Simulation summary

Task: estimate the r²SCAN+rVV10 result for an I atom (bonded to 3 Ir of the surface) of reacted SiH2I2 (split into HISi (on Ir and O), OH (with O from the slab, with no bond to the surface) and I (on Ir)) on Ir(111) with a quarter monolayer of O adsorbed at fcc hollows in a (2×2) pattern (coverage 0.98 per nm²) (remark: other products may be lower).
Answer: d<sub>min</sub>(I_ads–Ir_surf) 2.73 Å, max. I-Ir bond length (adsorbate-substrate) 2.81 Å and z − z(top heavy atom of the adsorbate-free surface) 1.1 Å